Simulation summary

[DLPNO-CCSD(T)/CBS//B3LYP-D4 plus ωB97M-V/SMD solvation] HF2⁻ attack on cluster-modeled low-k organosilicate (Si(CH3)(OH)2-OH) in water with Si-O bond rupture, microsolvated by 3 extra waters, 1 mol/L etchant, associative route (remark: this method missed its lab check; the change with temperature is unreliable): log10 k (Eyring, per bond, k in s⁻¹, 80 °C, 1 M etchant) = 0.7
[PBE0-D3(BJ)/SMD//B3LYP-D4] aqueous cleavage of the Si-Cl bond of Si(OSiH3)3-Cl (a cluster model of SiO2 with leftover Cl) by F⁻, microsolvated by 3 extra waters, 1 mol/L etchant, associative route (remark: this method missed its lab check; the change with temperature is unreliable; rough, as its top isn't a saddle): log10 k (Eyring, per bond, k in s⁻¹, 80 °C, 1 M etchant) = 3.9
[PBE0-D3(BJ)/SMD//B3LYP-D4] the aqueous cleavage of the Si-O bond of Si(OH)2F-OSi(OH)3 (a cluster model of SiO2) by HF, 3 further explicit waters, etchant at 1 mol/L, associative path (remark: this method missed its lab check; the change with temperature is unreliable): log10 k (Eyring, per bond, k in s⁻¹, 80 °C, 1 M etchant) = 5.0
[LC-ωPBE-D3(BJ)/SMD//B3LYP-D4] oxidation of the Ge–Si linkage in the SiGe model compound Ge(SiH3)(OH)2–SiH3 with AcOOH in H2O, stepwise oxidative pathway, 1 M etchant, 3 added explicit waters (remark: this method missed its lab check; the change with temperature is unreliable; ωB97M-V's barriers for Ge and SiGe are far above those from measured etch rates): log10 k (Eyring, per bond, k in s⁻¹, 80 °C, 1 M etchant) = -1.8
[r2SCAN-D4/SMD//B3LYP-D4] Nb-N bond breaking by aqueous H3PO4 etchant on surface-oxidized Nb nitride (surface cluster model NbO(OH)2-NHNbO(OH)2), 3 extra explicit H2O, [etchant] = 1 M, incoming ligand coordinates to the metal first (remark: this method missed its lab check; the change with temperature is unreliable; another path, with a much lower barrier, may be taken instead; the metal has fewer neighbors than in many solids, so may react far more easily than its film; the metal may hold too few waters; ωB97M-V's barriers on metals are below measured ones; forms with a further bridge, which can be much lower, were left out): log10 k (Eyring, per bond, k in s⁻¹, 80 °C, 1 M etchant) = 9.5, log10 k (Eyring, per bond, k in s⁻¹, 160 °C, 1 M etchant) = 10.1
[LC-ωPBE-D3(BJ)/SMD//B3LYP-D4] breaking of the Ge–H bond in GeH3-H by aqueous OH⁻, microsolvated by 3 extra waters, 1 mol/L etchant, associative route (remark: this method missed its lab check; the change with temperature is unreliable; rough, as its top isn't a saddle; ωB97M-V's barriers for Ge and SiGe are far above those from measured etch rates): log10 k (Eyring, per bond, k in s⁻¹, 80 °C, 1 M etchant) = -6.7
[LC-ωPBE-D3(BJ)/SMD//B3LYP-D4] aqueous cleavage of the Si-N bond of Si(SiH3)2(NH2)-NHSiH3 (a cluster model of silicon-rich nitride) by acid hydrolysis with H3O⁺, microsolvated by 3 extra waters, 1 mol/L etchant, associative route (remark: this method missed its lab check; the change with temperature is unreliable; ωB97M-V's Si-N barriers are far below those from measured etch rates): log10 k (Eyring, per bond, k in s⁻¹, 80 °C, 1 M etchant) = 8.3, log10 k (Eyring, per bond, k in s⁻¹, 160 °C, 1 M etchant) = 7.1
[LC-ωPBE-D3(BJ)/SMD//B3LYP-D4] the aqueous cleavage of the Si-N bond of Si(SiH3)(NH2)2-NHSiH3 (a cluster model of silicon-rich nitride) by water (helped by H3PO4), 3 further explicit waters, etchant at 1 mol/L, associative path (remark: this method missed its lab check; the change with temperature is unreliable; probably overstates the barrier, as another protonated group would leave first; ωB97M-V's Si-N barriers are far below those from measured etch rates): log10 k (Eyring, per bond, k in s⁻¹, 80 °C, 1 M etchant) = 3.5, log10 k (Eyring, per bond, k in s⁻¹, 160 °C, 1 M etchant) = 5.1